V_O plus 2 N replacing 2 neighboring O, near the a-Al₂O₃/a-InGaZnO₄ heterointerface, distance from interface 2 into the amorphous Al₂O₃: 0.4 Å
functional: r2SCAN meta-GGA
remark: one site in one model; a metastable level in HSE06; involves a charge at which two N have bonded as N2 or its anion; a nearby site is lower; a lower state of another sort isn't counted; includes a wider rearrangement of the stack; an unsure charge correction; the same calculation in HSE06 missed its lab check
transition level above valence band of amorphous InGaZnO4 (+5/+4): 1.40 eV

W replacing Ga near the interface of an amorphous HfO₂ layer on amorphous InGaZnO₄, distance from interface 1 into the amorphous InGaZnO₄: 1.4 Å
functional: TASK
remark: one site in one model; one charge is only metastable; the glass itself may hold the carrier
transition level above valence band of amorphous InGaZnO4 (+1/0): 2.95 eV

an O vacancy near the interface of amorphous SiO2 on amorphous InGaZnO4, 6.4 Å into the amorphous InGaZnO4 from interface 1
functional: r2SCAN meta-GGA
remark: one site in one model; one charge is only metastable; the defect moves or rebonds away from this site; a lower structure may be missing; the same calculation in HSE06 missed its lab check
transition level above valence band of amorphous InGaZnO4 (+2/+1): 3.12 eV